DFT (r2SCAN) predicts that a Zn atom (bonded to 4 O; 2.99 Å from the defect) at an O vacancy (charge +2; the missing O was bonded to 1 In and 2 Ga; nearest metals In at 2.1 Å, Ga at 2.6 Å, Ga at 2.7 Å, Ga at 2.8 Å and Zn at 3.0 Å) in amorphous InGaZnO4 (a-InGaZnO4) (remark: such values missed their lab check; a learned potential made the glass; includes a lasting rearrangement of the glass) has a quadrupole coupling C_Q of ⁶⁷Zn of 31.4 MHz and a field-gradient asymmetry η of 0.63.